gas-phase dissociative electron attachment e⁻ + BMe2F → BMe2 + F⁻
functional: B2GP-PLYP-D3(BJ)//ωB97X-D3(BJ)
remark: not checked against measurements
0 K thermochemical threshold energy: 3.90 eV

the gas-phase dissociative ionization e⁻ + MoO2I → MoOI + O⁺ + 2 e⁻
functional: PBE0-D3(BJ)//ωB97X-D3(BJ)
remark: not checked against measurements
0 K thermochemical threshold energy: 19.85 eV

gas-phase dissociative ionization e⁻ + InMe(OtBu) → In(OtBu)⁺ + CH3 + 2 e⁻
functional: r2SCAN-D4//ωB97X-D3(BJ)
remark: not checked against measurements
0 K thermochemical threshold energy: 8.70 eV

the gas-phase dissociative ionization e⁻ + InMe(OSiH3) → In(OSiH3)⁺ + CH3 + 2 e⁻
functional: B2GP-PLYP-D3(BJ)//ωB97X-D3(BJ)
remark: not checked against measurements
0 K thermochemical threshold energy: 9.76 eV

gas-phase dissociative electron attachment e⁻ + SiMe3(OCH2CF3) → SiMe2(OCH2CF3) + CH3⁻
functional: PBE0-D3(BJ)//ωB97X-D3(BJ)
remark: not checked against measurements
0 K thermochemical threshold energy: 3.91 eV

gas-phase ion-pair formation e⁻ + SnMe3(NMe2) → SnMe2(NMe2)⁺ + CH3⁻ + e⁻
functional: r2SCAN-D4//ωB97X-D3(BJ)
remark: not checked against measurements
0 K thermochemical threshold energy: 8.68 eV

electron-impact ion-pair formation from gas-phase N2H giving N⁺ and NH⁻, parent molecule: diazenyl radical
functional: CCSD(T)//ωB97X-D3(BJ)
remark: not checked against measurements; the neutral has a lower form
0 K thermochemical threshold energy: 20.03 eV

gas-phase electron–TiCl2(NH2) collision process yielding the TiCl(NH2)⁺ fragment ion, a neutral Cl atom and 2 free electrons
functional: r2SCAN-D4//ωB97X-D3(BJ)
remark: not checked against measurements
0 K thermochemical threshold energy: 12.08 eV

electron-attachment-induced dissociation of gaseous WCl into Cl⁻ and a neutral tungsten atom
functional: CCSD(T)//ωB97X-D3(BJ)
remark: not checked against measurements; a ground state's spin is unsure
0 K thermochemical threshold energy: 0.62 eV

the gas-phase dissociative electron attachment e⁻ + CHClBr2 → CHClBr + Br⁻
functional: CCSD(T)//ωB97X-D3(BJ)
remark: not checked against measurements
0 K thermochemical threshold energy: -0.75 eV

the gas-phase dissociative ionization e⁻ + POF2 → PF2⁺ + O + 2 e⁻
functional: ωB97M-V//ωB97X-D3(BJ)
remark: not checked against measurements
0 K thermochemical threshold energy: 13.77 eV

electron-attachment-induced dissociation of gaseous ReCl into Cl⁻ and a neutral rhenium atom
functional: ωB97M-V//ωB97X-D3(BJ)
remark: not checked against measurements; includes a large, rough spin-orbit shift; a ground state's spin is unsure
0 K thermochemical threshold energy: -0.21 eV

electron-attachment-induced cleavage of vapor-phase WOBr3 into neutral WBr3 and the atomic oxygen anion
functional: r2SCAN-D4//ωB97X-D3(BJ)
remark: not checked against measurements
0 K thermochemical threshold energy: 5.80 eV

gas-phase ion-pair formation e⁻ + WO2H(OiPr) → W(O)H(OiPr)⁺ + O⁻ + e⁻
functional: B2GP-PLYP-D3(BJ)//ωB97X-D3(BJ)
remark: not checked against measurements
0 K thermochemical threshold energy: 13.67 eV

electron-attachment-induced cleavage of vapor-phase TiCl3Br into neutral TiCl3 and the atomic bromine anion
functional: PBE0-D3(BJ)//ωB97X-D3(BJ)
remark: not checked against measurements
0 K thermochemical threshold energy: -0.12 eV

electron-attachment-induced cleavage of vapor-phase (SiF3)2O into neutral SiF3OSiF2 and the atomic fluorine anion, parent molecule: hexafluorodisiloxane
functional: B2GP-PLYP-D3(BJ)//ωB97X-D3(BJ)
remark: not checked against measurements
0 K thermochemical threshold energy: 3.61 eV

dissociative ionization of gaseous SiHCl2I into SiHClI + Cl⁺ + 2 e⁻ by electron impact
functional: CCSD(T)//ωB97X-D3(BJ)
remark: not checked against measurements
0 K thermochemical threshold energy: 17.49 eV

dissociative ionization of gaseous SiF2BrI into SiF2Br + I⁺ + 2 e⁻ by electron impact
functional: PBE0-D3(BJ)//ωB97X-D3(BJ)
remark: not checked against measurements
0 K thermochemical threshold energy: 13.56 eV

electron-impact fragmentation of SiOCl gas into the cation SiCl⁺ and the atomic anion O⁻
functional: B2GP-PLYP-D3(BJ)//ωB97X-D3(BJ)
remark: not checked against measurements
0 K thermochemical threshold energy: 11.50 eV

dissociative ionization of gaseous TiF3(OH) into TiF2(OH) + F⁺ + 2 e⁻ by electron impact
functional: CCSD(T)//ωB97X-D3(BJ)
remark: not checked against measurements
0 K thermochemical threshold energy: 23.10 eV

gas-phase DEA pathway from Sb(CF3)2 to the fragment anion CF3⁻ and its neutral counterpart Sb(CF3)
functional: r2SCAN-D4//ωB97X-D3(BJ)
remark: not checked against measurements
0 K thermochemical threshold energy: 0.54 eV

gas-phase dissociative ionization e⁻ + Ga(SMe)3 → Ga(SMe)2⁺ + SMe + 2 e⁻
functional: PBE0-D3(BJ)//ωB97X-D3(BJ)
remark: not checked against measurements
0 K thermochemical threshold energy: 9.99 eV

gas-phase GaCl⁺ production via e⁻ + GaCl(NH2) → GaCl⁺ + NH2 + 2e⁻
functional: ωB97M-V//ωB97X-D3(BJ)
remark: not checked against measurements
0 K thermochemical threshold energy: 11.22 eV

the gas-phase dissociative ionization e⁻ + MoSCl → MoS⁺ + Cl + 2 e⁻
functional: PBE0-D3(BJ)//ωB97X-D3(BJ)
remark: not checked against measurements
0 K thermochemical threshold energy: 11.81 eV